At the GGA-PBEsol level, La₂WO₆ (space group #121) (ε_biax = +1% in the (001) plane) shows an energy relative to the unstrained cell of 1.064 meV/atom and a mean in-plane stress, positive in tension of 1.176 GPa.